Formula  Theory  Remark  log10 of the rate constant of the forward reaction in s⁻¹ at 200 °C  log10 of the rate constant of the forward reaction in s⁻¹ at 300 °C  log10 of the rate constant of the forward reaction in s⁻¹ at 400 °C  log10(k_rev/s⁻¹) at 300 °C, per site at unit coverages
reaction Ru(cyclo[C(CHCH3)CHCHCHCH])(EtCp)* → Ru(EtCp)* + cyclo[C(CHCH3)CHCHCHCH]* on Ru/Si-terminated CsCl-type RuSi(110)  harmonic transition-state theory on rev-vdW-DF2  this method missed its lab check on barriers  10.8  11.2  11.5  3.3
elementary step Ta(CH₃OH)(NH)(ad) → Ta(NH)(ad) + CH₃OH(ad) on ε-TaN(101̄1) terminated by N atoms  harmonic transition-state theory on rev-vdW-DF2  this method missed its lab check on barriers  1.8  3.9  5.3  2.8